First-principles data

DFT (r2SCAN) run on La3Co4Al4 (I-43m) finished: volume = 19 Å³ per atom
r2SCAN+rVV10 run on MgAl2Se4 (R-3m) finished: bulk modulus = 37 GPa
DFT (r2SCAN) run on barium iridium trioxide (P63mc) finished: imaginary part of the interband dielectric function at 0.5 eV = 0.41, imaginary part of the interband dielectric function at 0.75 eV = 0.07, imaginary part of the interband dielectric function at 1 eV = 0.07, imaginary part of the interband dielectric function at 1.25 eV = 0.21, imaginary part of the interband dielectric function at 1.5 eV = 0.16, imaginary part of the interband dielectric function at 2 eV = 0.07
DFT (r2SCAN) run on Y4Rh3 (R-3m) finished: CIELAB lightness = 77, a* value = 0.00, CIELAB b* = 13, C* (CIELAB color) = 13
r2SCAN+rVV10 run on K2YGaCl6 (R3) finished: average Bader charge of K = 0.88 e, average Bader charge of Y = 2.17 e, average Bader charge of Ga = 0.77 e, average Bader charge of Cl = -0.78 e
DFT (r2SCAN) run on Ca3AuGe3 (C2/m) finished: second-order elastic constant C11 = 102 GPa, second-order elastic constant C12 = 31.0 GPa, second-order elastic constant C13 = 24.8 GPa, second-order elastic constant C22 = 129 GPa, second-order elastic constant C23 = 30.9 GPa, second-order elastic constant C33 = 109 GPa
r2SCAN+rVV10 run on Ba2AgZn3Sb4 (P-4m2) finished: minimum Zn–Sb interatomic distance = 2.65 Å, minimum Ag–Sb interatomic distance = 2.85 Å, minimum Ba–Ag interatomic distance = 3.58 Å
DFT (r2SCAN) run on CaLaCu10 (Pmmm) finished: La 5d orbital occupancy per atom = 2.5, E_F-referenced center of mass of the occupied La 5d partial DOS = -2.86 eV, La 4f orbital occupancy per atom = 0.2, E_F-referenced center of mass of the occupied La 4f partial DOS = -2.53 eV, Cu 3d orbital occupancy per atom = 9.8, E_F-referenced center of mass of the occupied Cu 3d partial DOS = -3.19 eV
DFT (r2SCAN) run on YbPd2Al3 (P6/mmm) finished: calculated energy gap = 0.0 eV
DFT (r2SCAN) run on ScZr2Bi (Cmcm) finished: bulk modulus = 80 GPa
r2SCAN+U run on SrMnF6 (R-3) finished: second-order elastic constant C15 = -14.5 GPa
DFT (r2SCAN) run on Mn2GaS4 (Fd-3m) (remark: metallic, and in good metals electrons carry most of the heat) finished: ratio of bulk modulus to shear modulus = 2.55, speed of sound (longitudinal) = 5.78 km s⁻¹, S-wave velocity V_S = 2.94 km s⁻¹, average speed of sound = 3.29 km s⁻¹, Debye temperature = 367 K, minimum lattice thermal conductivity κ_min = 0.91 W/(m·K)
DFT (r2SCAN) run on TiIr2Pt (P4/mmm) finished: bulk modulus = 304 GPa
r2SCAN+rVV10 shifted to the HSE06 gap run on ScInTeSe (R3m) finished: RI (long-wavelength limit) = 3.28, clamped-ion dielectric permittivity ε(∞) = 10.7, real refractive index (589 nm) = 4.12, optical anisotropy Δn in the long-wavelength limit = 0.169, birefringence at a wavelength of 589 nm = 0.121, lowest photon energy with direct absorption coefficient α_dir ≥ 1 μm⁻¹ = 1.89 eV
DFT (r2SCAN) run on KPuVO5 (C2/c) finished: m*_DOS (electrons) = 3.4 m0, effective density of states in the conduction band at 300 K = 1.6e+20 cm^-3, splitting between the lowest CB and the next like-spin CB = 0.16 eV, exchange splitting between the conduction band minima of the two spin channels = 0.87 eV, effective mass (holes) = 6.7 m0, m_h* (DOS) = 11 m0
DFT (r2SCAN) run on Ba8InSn2 (C2/m) finished: density of states at the Fermi level = 0.32 per eV per atom